Crystal; Case; Theory; Remark; ⁷¹Ga quadrupole coupling C_Q (eQV_zz/h) [MHz]
low-density amorphous InGaZnO₄ (5.53 g/cm³); "Ga atom (bonded to 4 O; 3.29 Å from the defect) at an O vacancy (charge 0; the missing O was bonded to 1 In, 1 Ga and 1 Zn; nearest metals Ga at 1.5 Å, Zn at 1.7 Å, In at 2.1 Å, Ga at 2.8 Å and Ga at 3.3 Å)"; HSE06 on r2SCAN geometries; "such values missed their lab check; a learned potential made the glass"; 14.1